Task: estimate the r2SCAN on HSE06 geometries result for a Pt dopant on a Ga site in GaP (charge +1, spin 1, about Cs symmetry, nucleus: P with 4 Ga at 2.36 to 2.37 Å, 5.93 Å from the atom with the most spin, mean of 3 alike) (remark: the ground state is unsure; the isotropic part lacks core polarization).
Answer: ³¹P isotropic hyperfine interaction a_iso 24.2 MHz and ³¹P anisotropic hyperfine coupling constant b (A∥ = a + 2b) 4.84 MHz

Q: What does r2SCAN on HSE06 geometries give for N on O's site next to P on Si's site in HfSiO4 [I41/amd] (charge -1, spin 1/2, about C1 symmetry, nucleus: P with 3 O at 1.55 to 1.58 Å and 1 N at 1.56 Å, part of the defect, 3.65 Å from the atom with the most spin) (remark: this charge is never the stable one; the isotropic part lacks core polarization)?
A: The ³¹P isotropic hyperfine interaction a_iso is 8.65 MHz and the ³¹P anisotropic hyperfine coupling constant b (A∥ = a + 2b) is 4.72 MHz.

Task: estimate the PBEsol on HSE06 geometries result for a vacant In site neighboring an O dopant on a P site in InP (charge -1, spin 1/2, about Cs symmetry, nucleus: P with 3 In at 2.55 Å, with the most spin) (remark: the isotropic part lacks core polarization; in a test radical the isotropic part was over 25% off the all-electron value).
Answer: ³¹P isotropic hyperfine interaction a_iso 231 MHz and ³¹P anisotropic hyperfine coupling constant b (A∥ = a + 2b) 183 MHz

Task: estimate the PBEsol on HSE06 geometries result for a P dopant on a Si site neighboring a B dopant on a Si site in sinoite (Si2N2O) (charge -1, spin 1/2, about C1 symmetry, nucleus: P with 1 O at 1.65 Å and 3 N at 1.68 to 1.74 Å, part of the defect and with the most spin) (remark: this charge is never the stable one; the isotropic part lacks core polarization; in a test radical the isotropic part was over 25% off the all-electron value).
Answer: ³¹P isotropic hyperfine interaction a_iso 1570 MHz and ³¹P anisotropic hyperfine coupling constant b (A∥ = a + 2b) 109 MHz

Q: What does PBEsol on HSE06 geometries give for a P dopant on a Si site neighboring a Be dopant on a Si site in 4H-SiC (4H polytype, charge 0, spin 1/2, on the hexagonal site of Si and the quasi-cubic site of Si, about C1 symmetry, nucleus: P with 4 C at 1.78 to 1.84 Å, part of the defect, 4.51 Å from the atom with the most spin) (remark: the isotropic part lacks core polarization; in a test radical the isotropic part was over 25% off the all-electron value)?
A: The ³¹P isotropic hyperfine interaction a_iso is 0.11 MHz and the ³¹P anisotropic hyperfine coupling constant b (A∥ = a + 2b) is 0.96 MHz.